{"compound": "trigonal WMo2 intermetallic", "space_group": "P-3m1", "system": "+1% biaxial (0001) strain at constant perpendicular cell length", "method": "PET-MAD-S 1.6 (machine-learned potential)", "energy relative to the unstrained cell [meV/atom]": 4.710, "mean in-plane stress, positive in tension [GPa]": 4.715}
{"compound": "Y2Sc3In2N7", "space_group": "R3m", "system": "+1% biaxial strain in the (0001) plane", "method": "PET-OMat-S+D3(BJ) (machine-learned potential)", "energy relative to the unstrained cell [meV/atom]": 3.137, "mean in-plane stress, positive in tension [GPa]": 3.962}
{"compound": "GaAlAsSb", "space_group": "P3m1", "system": "+1.6% uniaxial strain along [0001], other dimensions held", "method": "GGA-PBE", "energy relative to the unstrained cell [meV/atom]": 2.381, "uniaxial stress, positive in tension [GPa]": 1.833}
{"compound": "Hf2Sn2TeS3Se4", "system": "two-dimensional crystal, biaxially strained in plane by -2%", "method": "GGA-PBE", "energy relative to the unstrained cell [meV/atom]": 5.815, "mean in-plane stress, positive in tension [N/m]": -1.150}
{"compound": "HfSiO4", "space_group": "Cmmm", "system": "+4.5% shear strain between [010] and [100]", "method": "SevenNet-l3i5 (machine-learned potential)", "energy relative to the unstrained cell [meV/atom]": 4.459, "shear stress [GPa]": 3.076}
{"compound": "MgSn5O6", "space_group": "Cm", "system": "+2.4% uniaxial strain along [010], other dimensions held", "method": "CHGNet 0.3.0 (machine-learned potential)", "energy relative to the unstrained cell [meV/atom]": 3.087, "uniaxial stress, positive in tension [GPa]": 2.066}
{"compound": "zeta phase FeZn13", "system": "+1.6% biaxial (001) strain at constant perpendicular cell length", "method": "GGA-PBEsol", "remark": "doubtful", "energy relative to the unstrained cell [meV/atom]": 4.820}
{"compound": "orthorhombic tungsten molybdenum selenide W3MoSe8", "space_group": "Pmm2", "system": "+2% biaxial (010) strain at constant perpendicular cell length", "method": "GFN1-xTB (tight binding)", "energy relative to the unstrained cell [meV/atom]": 8.966, "mean in-plane stress, positive in tension [GPa]": 3.591}